ZrAuAl (space group F-43m) by the relaxation of a second structure type (r2SCAN) => calculated Kohn–Sham gap of the ZrBeSi-type polymorph relative to the original structure -0.74 eV, volume change on transformation to the ZrBeSi-type structure -11.3 %
Ca2Hf7O16 (space group R-3) by hybrid DFT (HSE06) => calculated bandgap energy 6.0 eV